DFT results

According to GGA-PBE, Sc2O3 (space group R3m) has a harmonic mean of the directional hole effective masses of 0.953 m0.
At the rev-vdW-DF2 level, WMoSe2Te2 (space group Cm) (+1.2% axial strain in the [010] direction) shows a harmonic mean of the directional hole effective masses of 1.372 m0, a strain energy E_s of 1.375 meV/atom and a longitudinal stress in uniaxial tension (+) or compression (−) of 1.627 GPa.
According to LAK, Hf2ZrSiO8 (space group C222) (on the lattice of Hf2ZrTiO8) (remark: doubtful) has a harmonic mean of the directional hole effective masses of 3.757 m0.
According to GGA-PBEsol, CdHgZn2S4 (space group P3m1) ((0001) biaxial strain, ε = -3%) has a harmonic mean of the directional hole effective masses of 0.263 m0.